Computed values

compound  expt.  method  remark  result
WGe2 on AlAs(110)  -  r²SCAN with HSE06 band edges  this method failed a lab check: a barrier's change between two contacts on one III–V crystal; this method failed a lab check: a barrier's change between two nitrides or other such compounds on Si or Ge  E_c − E_F at the interface 0.962 eV; E_F − E_v at the interface 1.03 eV
Ir(111)/anatase-type TiO₂(101) interface  -  r²SCAN+rVV10 with HSE06 band edges  -  E_c − E_F at the interface 0.477 eV
orthorhombic CoB(210)/orthorhombic Bi₂GeO₅(100) contact  -  r²SCAN+rVV10 with HSE06 band edges  this method failed a lab check: a barrier's change between two metals on one substrate  E_c − E_F at the interface 0.917 eV; E_F − E_v at the interface 2.61 eV
Gd/SiGe(001)  -  r²SCAN with HSE06 band edges  4f levels left out  E_c − E_F at the interface 0.148 eV; E_F − E_v at the interface 0.887 eV
Fm-3m Au(111) on Pnma ScAlO3(110)  -  r²SCAN+rVV10 with HSE06 band edges  this method failed a lab check: a barrier's change between two metals on one substrate  E_c − E_F at the interface 3.47 eV; E_F − E_v at the interface 3.06 eV
Mo/AlSb(001)  -  r²SCAN with HSE06 band edges  this method failed a lab check: a barrier's change between two contacts on one III–V crystal; this method failed a lab check: a barrier's change between two nitrides or other such compounds on Si or Ge  E_c − E_F at the interface 1.04 eV; E_F − E_v at the interface 0.529 eV
η′-Cu₆Sn₅(001)/cubic Si(100) contact  -  r²SCAN+rVV10 with HSE06 band edges  this method failed a lab check: a barrier's change between two metals on one substrate  E_c − E_F at the interface 0.619 eV; E_F − E_v at the interface 0.497 eV
Pt/ZnS(110)  Pt on ZnS: Schottky barrier for electrons = 1.84 eV (300 K, vacuum cleaved, photoresponse)  r²SCAN with HSE06 band edges  this method failed a lab check: a barrier's change between two contacts on one III–V crystal; this method failed a lab check: a barrier's change between two nitrides or other such compounds on Si or Ge  E_c − E_F at the interface 1.50 eV; E_F − E_v at the interface 1.86 eV